{"formula": "gaseous Sn(nBu)Cl3", "case": "name: butyltrichlorotin", "xc": "binary-encounter-Bethe (BEB) theory on Hartree-Fock orbitals with an ωB97M-V threshold", "remark": "not checked against measurements", "peak total electron-impact ionisation cross-section [Å²]": 22.3, "incident electron energy at maximum ionization cross section [eV]": 72}
{"formula": "gaseous InCl2(NH2)", "case": "name: amidodichloroindium", "xc": "binary-encounter-Bethe (BEB) theory on Hartree-Fock orbitals with an ωB97M-V threshold", "remark": "not checked against measurements", "peak total electron-impact ionisation cross-section [Å²]": 12.1, "incident electron energy at maximum ionization cross section [eV]": 76}
{"formula": "gaseous ZrCp(NH2)3", "case": "name: triamido(cyclopentadienyl)zirconium", "xc": "binary-encounter-Bethe (BEB) theory on Hartree-Fock orbitals with an ωB97M-V threshold", "remark": "not checked against measurements; Hartree-Fock's electronic state may differ from DFT's", "peak total electron-impact ionisation cross-section [Å²]": 22.7, "incident electron energy at maximum ionization cross section [eV]": 76}
{"formula": "gaseous SiF3(O2CH)", "case": "name: trifluoro(formato)silane", "xc": "binary-encounter-Bethe (BEB) theory on Hartree-Fock orbitals with an ωB97M-V threshold", "remark": "not checked against measurements", "peak total electron-impact ionisation cross-section [Å²]": 8.74, "incident electron energy at maximum ionization cross section [eV]": 113}
{"formula": "gaseous InF(OH)2", "case": "name: fluorodihydroxoindium", "xc": "binary-encounter-Bethe (BEB) theory on Hartree-Fock orbitals with an ωB97M-V threshold", "remark": "not checked against measurements", "peak total electron-impact ionisation cross-section [Å²]": 7.95, "incident electron energy at maximum ionization cross section [eV]": 106}
{"formula": "gaseous SiMe2(tBu)", "case": "name: (tert-butyl)dimethylsilicon", "xc": "binary-encounter-Bethe (BEB) theory on Hartree-Fock orbitals with an ωB97M-V threshold", "remark": "not checked against measurements", "peak total electron-impact ionisation cross-section [Å²]": 20.1, "incident electron energy at maximum ionization cross section [eV]": 70}
{"formula": "gaseous Si(O)HBr", "case": "name: bromohydridooxosilicon", "xc": "binary-encounter-Bethe (BEB) theory on Hartree-Fock orbitals with an ωB97M-V threshold", "remark": "not checked against measurements", "peak total electron-impact ionisation cross-section [Å²]": 8.32, "incident electron energy at maximum ionization cross section [eV]": 72}
{"formula": "gaseous RuMe(CO)2", "case": "name: dicarbonyl(methyl)ruthenium", "xc": "binary-encounter-Bethe (BEB) theory on Hartree-Fock orbitals with an ωB97M-V threshold", "remark": "not checked against measurements; Hartree-Fock's electronic state may differ from DFT's", "peak total electron-impact ionisation cross-section [Å²]": 13.5, "incident electron energy at maximum ionization cross section [eV]": 84}